DFT results

crystal & symmetry & case & theory & result \\
\hline
NaFeCrF6 & P1 & - & PBE+U & atomic volume 13.2 Å3/atom \\
ordered W0.5Mo0.5S2 & - & 2D sheet, in-plane uniaxial ε = +3%, ⊥ shortest lattice translation, other dimensions kept constant & HSE03 & calculated lowest direct band-gap energy E_dir 2.001 eV \\